DFT results

the gas-phase dissociation MoMeF → MoMe + F was studied in PBE0-D3(BJ)//ωB97X-D3(BJ) (remark: not checked against measurements), where its bond dissociation energy at 0 K equals 5.03 eV.
Within PBE0-D3(BJ), the gas-phase reaction ZnH(NMe2) → Zn + HNMe2 (remark: not checked against measurements) is found to have a reaction enthalpy at 298 K of -6.0 kJ/mol and a reaction entropy at 298 K and 1 bar of 110 J/(mol K).
Within r2SCAN+rVV10, the reaction Si-O + H2O → Si-OH + H-O of one molecule with one Si-O bond in Zn2SiO4 (amorphous) (local environment of one typical 1.65 Å bond: 4 O around the attacked Si, 1 Si and 2 Zn around the leaving O, whose remaining bonds make 117° and 134° with that bond) (remark: barely checked against measurements; a learned potential made the glass; other bonds change too; probably about 0.2 eV too low, to judge by coupled cluster on molecules; the search is unsure in glasses with a metal; the highest of 2 saddles) is found to have a transition-state energy (relative to the free gas and the empty glass) of 1.49 eV.
A surface O atom (bonded to 2 Si; 3.8 Å below the adsorbate-free surface's top heavy atom) beside reacted XeF2 (split into Xe (with no bond to the surface), CH3F (with CH3 from the slab, with no bond to the surface) and F (on Si)) on non-crystalline SiO2 carrying 4.1 Si-CH3 terminations per nm² of surface (surface coverage 0.69 nm⁻²) was studied in r2SCAN ΔSCF on r2SCAN+rVV10 geometries (remark: its lab check passed, but had no case like this; one small patch, and a learned potential made the glass; other products may be lower), where its core-level O 1s binding energy (from the vacuum level of the adsorbate-free surface, calibrated to one measured line) equals 537.29 eV, its core-level O 1s binding-energy shift (relative to the substrate's own line) equals -0.05 eV, its initial-state part of the O 1s shift (relative to the substrate's own line) equals -0.02 eV and its final-state (screening) part of the O 1s shift (relative to the substrate's own line) equals -0.03 eV.